Simulation summary

crystal  space group  case  theory  remark  result
AlN(10-10) with 1 ML NH2 atop surface Al and 1 ML H atop surface N (one per site)  -  band of the wag of NH2 bonded to Hf (mixed with the rock of NH2 bonded to Hf; one mode per cell) at the reacting site before the step N-H* + N-Hf(NH2)3* → (N)2Hf(NH2)2* + NH3 (earlier: HfCl4 binds at N-H and loses Cl as HCl, then NH3 replaces the grafted group's Cl with NH2, releasing HCl (three times)), 0.9 nm² cell  r2SCAN+rVV10  less sure, as it couples to atoms that were held  contribution of the assigned motion to the band 50 %
gaseous CH3CH2NH2  -  -  PBE0-D3(BJ)  -  R(C-H) 1.09 Å; C-C distance 1.52 Å; R(C-N) 1.45 Å; R(N-H) 1.01 Å
amorphous SnO2  -  reaction Sn-O + NH3 → Sn-NH2 + H-O of one molecule with one Sn-O bond, at one 2.07 Å bond picked as typical, with the attacked Sn bonded to 5 O, and the leaving O to 3 Sn at angles of 113° and 128° to the bond, at the transition state  r2SCAN+rVV10  a learned potential made the glass; other bonds change too; the attacked bond doesn't fully break  net Bader charge of the tin atom under attack 2.58 e; Bader charge q(O) of the leaving atom -1.33 e; Bader charge on the N atom of the molecule -1.35 e; net atomic charge of the transferred H from Bader analysis 0.65 e
molybdenum sulfide MoS2  -  recoiling Mo atom, 2H polytype, bonded to 6 S, 150-atom cell at 0 K, at r2SCAN+rVV10's lattice, kicked along [-1 0.5 0.5 0.29], 24° from pointing at a bonded neighbour, on a line that passes 1.0 Å from the S atom 2.2 Å ahead, one trajectory after a recoil of 20.6 eV  r2SCAN  not checked against measurements; run without spin, though a magnetic state lies lower  stored defect energy after relaxation 8.67 eV
monoclinic ZrO2  P21/c, no. 14  Ge–Nb defect pair (GeZr–NbZr), charge 0, spin 1/2, about C1 symmetry, nucleus: O with 1 Nb at 2.07 Å and 2 Zr at 2.11 to 2.20 Å, 2.6 Å from the atom with the most spin  r2SCAN on HSE06 geometries  this charge is never the stable one  e²qQ/h for ¹⁷O -1.40 MHz; integrated spin magnetization in the atom's Voronoi volume 0.059 electrons
the aqueous cleavage of the Si-Ge bond of SiH-Ge at a corner of a ten-atom cage cut from silicon and capped with H, as on a (111) face, with Si elsewhere (a cluster model of SiGe) by F⁻  -  3 further explicit waters, etchant at 1 mol/L, associative path  ωB97M-V/SMD//B3LYP-D4  this method missed its lab check; the change with temperature is unreliable; ωB97M-V's barriers for Ge and SiGe are far above those from measured etch rates  Gibbs free energy barrier at 80 °C (largest rise from the reactants or any preceding minimum) 102.6 kJ mol⁻¹; log10 of the reaction rate per bond in 1/s from the Eyring equation at 80 °C with 1 M etchant -2.3
amorphous phase of In-Ga-Zn-O with 10:1:1 cation stoichiometry  -  O atom (neighbours Ga at 1.87 Å (which has 4 O), Ga at 1.88 Å (4 O), In at 2.07 Å (4 O)), defect-free, quenched sample 6, 1 eV broadening, energy scale calibrated to ZnO's measured peak  LAK with a full core hole on r2SCAN geometries  such values missed their lab check; a learned potential made the glass  oxygen K-edge photoabsorption onset (defined by σ reaching 0.25 Mb) 532.30 eV; spectral centroid E_c of the oxygen K-edge absorption in the range 528 to 548 eV 538.45 eV; energy of the 1st of 4 peaks in the oxygen K-edge X-ray absorption spectrum 534.3 eV; hν at the 2nd of 4 O K-edge absorption maxima 535.8 eV; O K-edge XANES peak position (peak 3 of 4) 538.5 eV; position of the 4th of 4 absorption peaks at the O K edge 546.9 eV
H2O adsorbed on Ir(111) already carrying 7.8 Cl adatoms per square nanometre  -  1.03 nm² cell  rev-vdW-DF2  the layer rearranges into a higher form than its reference, and a lower one may exist; the search may have missed a lower arrangement of the layer  smallest bond length between O of the adsorbate and Ir of the surface 2.13 Å; oxygen–hydrogen bond length in the adsorbate 1.00 Å
surface reaction SiH3Cl(a) → SiH2Cl(a) + H(a) on the Si termination of NbSi2(10-12) in the presence of 13.7 preadsorbed Si atoms per nm²  -  1.53 nm² cell  harmonic transition-state theory on rev-vdW-DF2  this method missed its lab check on clean surfaces' barriers; the layer has a lower arrangement that the search missed  log10 of the forward rate coefficient in s⁻¹ at 200 °C 6.7; log10 of the forward rate coefficient in s⁻¹ at 300 °C 7.5; log10 of the forward rate coefficient in s⁻¹ at 400 °C 8.0; log10 of the reactive sticking coefficient at 300 °C -4.3
RuAl(110), terrace coverage 1.0 F/nm²  -  etch step *RuF4 + *F → RuF5(g) (the Ru is an adatom, and takes F from the terrace), 1.00 nm² cell  rev-vdW-DF2//r2SCAN+rVV10  not checked against measurements; its electronic state is in doubt; r2SCAN+rVV10's magnetism here may be an artefact  E_rxn to the adsorbed product (lowest-energy configuration found) 1.00 eV
substitutional Zn on an Al site near the amorphous Al2O3/amorphous InGaZn4O7 interface  -  1.9 Å into the amorphous Al2O3 from interface 2, at a site bonded to 5 O, Fermi level at the VBM of amorphous InGaZn4O7, against hcp Zn and fcc Al  r2SCAN  one site in one model; not converged with the cell's size; not checked against measurements  formation energy for a defect charge of -1 6.04 eV
amorphous Ga-Zn mixed oxide with a molar Ga-to-Zn ratio of 1:2  -  Ga atom (bonded to 4 O at 1.82 to 1.85 Å), defect-free, quenched sample 4  LAK on r2SCAN geometries  such values missed their lab check; a learned potential made the glass  quadrupole interaction constant C_Q of the ⁷¹Ga nucleus 7.4 MHz
a-InGaZnO4 with 6.9 surface OH sites per nm²  -  band of the rock of CH3 bonded to Sn (the lower in wavenumber of 2 such; 2 modes per cell) at the reacting site after the step O-SnMe3* + H2O → O-SnMe2(OH)* + CH4 (earlier: SnMe4 binds at O-H and loses Me as CH4), 1.2 nm² cell  rev-vdW-DF2  such values missed their lab check in r2SCAN+rVV10; one small patch, and a learned potential made the glass; the product may have lower forms  intensity-weighted mean harmonic frequency 727 cm-1
interfacial Si dangling bond (O₂Si back-bonds) at the Si(001)/SiO2 interface, structural model 2  -  0.9 Å into the amorphous SiO2 from interface 1, total charge 0, reaction: Si-H + NH3 → Si-NH2 + H2  r2SCAN + transition-state theory with a kT/h prefactor  one path at one site in one model; not checked against measurements  log10 of the zero-point-energy-corrected forward reaction frequency in Hz (s⁻¹) at 125 °C -0.3; log10 of the zero-point-energy-corrected forward reaction frequency in Hz (s⁻¹) at 400 °C 5.3; base-10 logarithm of the reverse rate constant (s⁻¹) including zero-point energy at 125 °C 3.8; base-10 logarithm of the reverse rate constant (s⁻¹) including zero-point energy at 400 °C 7.7
amorphous phase of In-Ga-Zn-O with 2:1:3 cation stoichiometry  -  O atom (bonded to 1 In and 3 Zn; 3.68 Å from the defect) at interstitial H (charge -1; as H on metal; nearest metals Zn at 1.6 Å, Zn at 1.7 Å, Ga at 2.5 Å, Zn at 2.5 Å and Ga at 3.0 Å)  HSE06 on r2SCAN geometries  such values missed their lab check; a learned potential made the glass; usually not the lowest form at this charge  ¹⁷O quadrupole coupling C_Q (eQV_zz/h) 1.99 MHz
substitutional Ag on the W site in amorphous Ru46W28N26  -  mean over sites  PBEsol on r2SCAN geometries  not checked against measurements; a learned potential made the glass; some hops end in hardly any well; only 2 sites gave a value; sites were chosen for an easy hop of the host's atom  E_m into a neighbouring V_W 1.06 eV; vacancy-hop activation energy relative to W self-diffusion (migration barrier difference minus binding energy) -0.06 eV